First-principles data

Crystal	Symmetry	Functional	Adsorption energy of Cl less that of OH by RPBE [eV]
Zn5La	P6/mmm	RPBE	-0.675